Q: What does r²SCAN give for MoTi₇N₈ in R3m, #160?
A: The logarithmic average phonon frequency ω_log in r2SCAN is 23.7 meV, the defect-free London length λL with the r2SCAN functional is 66 nm, the coherence length ξ of the defect-free superconductor calculated with the r2SCAN functional is 24 nm, the superconducting gap variation over the Fermi surface (r2SCAN) is 24 % and the electron–phonon coupling constant times mean square phonon energy in r2SCAN is 1098 meV².

Q: What does r²SCAN give for the (100) surface of TaW2GeSi5 in C2?
A: The WF is 4.37 eV.

Task: estimate the PBEsol result for Al₉Co₂Sr in P6/mmm, #191.
Answer: resistivity ρ at 300 K 13.0 μΩ-cm

Task: estimate the AMSET without the carriers' screening of phonons (r²SCAN's bands fitted to HSE06's, with spin-orbit coupling) result for Cd₂Te₃O₈ in C2/c, #15 (temperature: 900, bands: hse06, carriers: electrons, doping: 19).
Answer: S (AMSET, ne = 10¹⁹ cm⁻³, T = 900 K) -508 μV/K, AMSET power factor at 900 K and optimal electron doping 1.9 μW/(cm K²), AMSET-calculated best-axis power factor (PF) at 900 K, maximized over electron concentration 3.9 μW/(cm K²), n-type power factor anisotropy at 900 K (AMSET, best-axis peak over worst-axis value at the same doping) 6.3 and maximum figure of merit zT under electron doping at 900 K using an assumed lattice thermal conductivity 0.16

Task: estimate the PBEsol, with the gap widened to HSE06's result for InS in Pnnm, #58.
Answer: high-frequency dielectric constant with the band gap corrected to the HSE06 value 7.7 and ε_static (Eg widened to the HSE06 value) 14.0

Q: What does r²SCAN, without spin-orbit coupling, over all directions give for HfCa₄N₄ in P-1, #2?
A: The me* is 0.45 mₑ.

Q: What does r²SCAN+rVV10 give for a MgAcSb₂(001) slab in Pbcm, #57?
A: The specific surface energy is 0.75 J m⁻².

Q: What does r²SCAN+rVV10 give for TaAuAg₂S₄ in Pmn2₁, #31?
A: The ρ_calc is 6.86 g/cm3, the formation energy with respect to competing phases is 76 meV atom⁻¹ and the atomization energy per atom is 4.30 eV/atom.

Task: estimate the at 0 K, the Pockels tensor result for SrAlNbO5 in C2/c.
Answer: largest clamped electro-optic coefficient 0.00 pm/V, highest ratio of constant-strain n³r to relative permittivity along the field 0.00 pm/V and clamped n³r along the optimal direction 0.0 pm/V

Task: estimate the r²SCAN+U result for V₃NbO₆ in R3, #146.
Answer: ρ_calc 5.29 g/cm3 and formation energy with respect to competing phases -6 meV atom⁻¹

Q: What does r²SCAN give for PdLi₄H₄ in I4/m, #87?
A: The ΔEf is -0.39 eV/atom.

Q: What does PBEsol+DMFT at 600 K with no U on the anions, paramagnetic, at long wavelengths give for Fe₂MnO₅ in C2/c, #15 (double counting: following, bands: pbesol, kelvin: 600, wavelength: 633)?
A: The long-wavelength refractive index from DMFT is 2.50.

Q: What does HSE06 with spin-orbit coupling where it matters, averaged at 300 K, over all directions give for Hf₂Fe₄PbSr₄Ba₄O₁₆Br₆ in P-4m2, #115 (carriers: holes) (remark: without spin-orbit coupling)?
A: The avg. mh* at the HSE06 level is 0.36 mₑ.

Q: What does HSE06 give for SnNiSe in P2₁3, #198?
A: The theoretical bandgap energy is 0.00 eV.

Q: What does r²SCAN give for Cu₂BaO₄ in Cmmm, #65?
A: The ρ_calc is 4.98 g/cm3, the formation energy with respect to competing phases is -69 meV atom⁻¹ and the atomization energy per atom is 4.47 eV/atom.

Q: What does PBEsol give for LiCu2As in F-43m?
A: The cell volume per atom is 12.7 Å^3/atom.

Q: What does r²SCAN give for Cu₁₆Li₆Si₇ in Fm-3m, #225?
A: The K0 is 105 GPa.

Task: estimate the r²SCAN+U result for Cu₆SrO₄ in Pbcn, #60.
Answer: ρ_calc 5.43 g/cm3 and formation energy with respect to competing phases 46 meV atom⁻¹

Q: What does HSE06 give for Rh₆VO₂₄P₅ in C2, #5?
A: The theoretical direct gap Eg^dir is 2.92 eV and the theoretical Eg^SOC is 2.86 eV.

Q: What does r²SCANh give for ScAuS₂ in Pnma, #62?
A: The magnetic moment per atom is 0.00 μB per atom.

Q: What does r²SCAN give for CuGe₂SbTe₄ in R3m, #160?
A: The cell volume per atom is 27.6 Å^3/atom.

Q: What does an index that was given by hand give for W₂TaB₃ in Cmcm, #63 (gap: HSE06, wavelength: 248, period: 100, width: 30, height: 150) (remark: with an index that was given by hand)?
A: The wire-grid polarizer extinction ratio at 248 nm is 35.6 dB, the wire grid polarizer transmission (248 nm) is 43 %, the n_film(248 nm) is 2.40 and the thin-film extinction coefficient (k) at λ = 248 nm is 1.87.

Q: What does r²SCAN, for the best-conducting or the mean polarisation give for InCd in R-3m, #166?
A: The lowest plasmon resonance energy (max-conductivity or avg. polarization) is 9.45 eV.

Q: What does HSE06 give for LaSbSiO₆ in P312, #149?
A: The theoretical bandgap energy is 5.80 eV.